| Crystal | System | Theory | Remark | Zinc 2p3/2 core-electron binding energy shift (ΔCEBE) from the same level in the substrate [eV] |
|---|---|---|---|---|
| pristine wurtzite ZnO(10-10) | surface Zn atom (bonded to 3 O, and to C of the adsorbate; 0.3 Å above the adsorbate-free surface's top heavy atom) beside the adsorbed product of the step InMe3 → InMe2* + Me*, surface coverage 0.75 nm⁻² | PBEsol ΔSCF on r2SCAN+rVV10 geometries | its lab check passed, but had no case like this; the product may have lower forms | -0.22 |